HSE06 run on rhombohedral AuNb₂C (No. 160) finished: mean density of states in a window of roughly ±0.2 eV centred on E_F = 0.547 states/eV per atom, average band velocity magnitude at E_F = 4.874 10⁵ m/s
r²SCAN run on triclinic Ag₂B₂Se₃S (No. 1) finished: V/N = 21 Å³/atom